Simulation summary

The N–vacancy pair in diamond cubic Si (charge 0, spin 1/2, about Cs symmetry, nucleus: Si with 4 Si at 2.35 to 2.37 Å, 3.82 Å from the atom with the most spin, mean of 2 alike) was studied in HSE (remark: the isotropic part lacks core polarization), where its ²⁹Si principal hyperfine coupling constant (smallest in magnitude) equals -24.1 MHz, its ²⁹Si principal hyperfine coupling constant (intermediate in magnitude) equals -25.1 MHz and its ²⁹Si principal hyperfine coupling constant of largest magnitude equals -38.5 MHz.
The band of the antisymmetric Ru-N stretch of NH bonded to N and two Ru (mixed with the skeletal bend at NH bonded to N and two Ru; one mode per cell) at the reacting site after the step N2H4 → NHNH2* + H* (N2H4 dissociates at a bond to H) on pristine Ru(0001) (1.0 nm² supercell) was studied in rev-vdW-DF2 (remark: not checked against measurements; the product may have lower forms), where its out-of-plane IR intensity per cell equals 0.0 km/mol.
A F-on-O substitution paired with interstitial F in c-In₂O₃ (lowest-energy configuration for each charge state) was studied in r²SCAN (remark: not checked against measurements), where its lowest eigenvalue of the elastic dipole tensor in charge state 0 (positive for lattice expansion) equals 3.7 eV, its intermediate eigenvalue of the elastic dipole tensor in charge state 0 (positive for lattice expansion) equals 8.9 eV and its largest eigenvalue of the defect force-dipole tensor at charge 0 (positive when the defect expands the lattice) equals 10.0 eV.
A C atom (bonded to 2 H, C and Ga; one of 2 alike) of intact adsorbed GaEt3 on pristine C54 TiSi₂(001) (surface coverage 0.64 nm⁻²) was studied in RPBE ΔSCF on r2SCAN+rVV10 geometries (remark: its lab check passed, but had no case like this; the thin slab distorts; the surface is metastable, as it has a lower form; at best metastable, as a reacted form is lower), where its C 1s BE (vs. E_F, one-point calibration to experiment) equals 283.83 eV.
Within LAK with a full core hole on r2SCAN geometries, an O atom (neighbours Ga at 1.87 Å (which has 4 O), In at 2.16 Å (5 O), Zn at 2.26 Å (5 O), In at 2.34 Å (5 O); 2.39 Å from the defect) at an O vacancy (charge +2; the missing O was bonded to 3 In and 1 Zn; nearest metals Zn at 1.7 Å, In at 2.2 Å, In at 2.3 Å, Ga at 3.1 Å and Ga at 3.3 Å) in a-InGaZnO₄ (remark: such values missed their lab check; a learned potential made the glass; includes a lasting rearrangement of the glass) is found to have an O K-edge absorption onset shift relative to the same atom without the defect of -0.48 eV and a change in oxygen K-edge X-ray absorption centroid energy from that of the same atom without the defect of -0.58 eV.
A Si-on-Y substitution paired with an Y vacancy in bixbyite Y₂O₃ (q = -2, point group C1) was studied in PBEsol at r2SCAN's lattice, where its average distance between the defect Si atom and 4 neighboring O atoms equals 1.691 Å.
α-Al₂O₃(0001) (initially bare) at a coverage of 0.7 HBr/nm² (surface unit cell of 1.37 nm²) was studied in HSE06//r2SCAN+rVV10, where its HOMO level of the slab relative to vacuum equals -7.52 eV and its LUMO level of the slab relative to vacuum equals -1.84 eV.
Within GGA-PBEsol, o-ZrO₂ (Pca2₁, polar) with 1.56% of O sites vacant and uncompensated ((111) film, ε_biaxial = 0%, Zr₃₂O₆₃ per cell, monodomain, long axis ∥ x_1, P (vs. fluorite) along +x_3) (remark: not checked against measurements) is found to have an elastic tensor component C44 of 81 GPa, an elastic tensor component C55 of 85 GPa and an elastic tensor component C66 of 121 GPa.
Within HSE, the N_Se + V_Se pair on opposite faces of a free-standing 2H-WSe₂ monolayer (remark: a lower bound, as the guest's own compounds aren't counted; not checked against measurements) is found to have an energy of formation when neutral, tungsten-rich, taking nitrogen from N₂ gas of 1.82 eV and an energy of formation when neutral, selenium-rich, taking nitrogen from N₂ gas of 3.76 eV.
Within rev-vdW-DF2, SiF3 adsorbed on Mo(321) precovered with 16.2 Si per nm² (1.11 nm² cell) is found to have an adsorbate net charge from Bader charge analysis of -0.24 e, an adsorption-induced work function shift Δφ of 0.33 eV and a highest harmonic wavenumber of the adsorbate of 896 1/cm.
wurtzite Al0.75Sc0.25N with La on 8.33% of the cation sites ((0001) film at +3% biaxial strain, one quasi-random Al32Sc12La4N48 cell, uniform polarization reversal through the layered hexagonal structure) was studied in r2SCAN+rVV10 (remark: not checked against measurements), where its polarization switching barrier equals 177.5 meV per formula unit, its total energy change on polarization reversal with the dopant configuration frozen equals 25.9 meV per formula unit and its ½ΔP on switching, c-axis component equals 92.8 μC/cm².
Within r2SCAN+rVV10 on rev-vdW-DF2 geometries, an ordered monolayer of the phosphonic acid C10H6F17O3P (R-PO(OH)2 → RPO3* + H2, R = 1H,1H,2H,2H-perfluorodecyl) on bare Cu(111) (3.64 molecules per nm², 2 per cell) (remark: not checked against measurements) is found to have a SAM formation energy per molecule vs the unfunctionalized surface and gas-phase precursor (negative if exothermic) of -1.84 eV and a surface work function prior to functionalisation of 4.93 eV.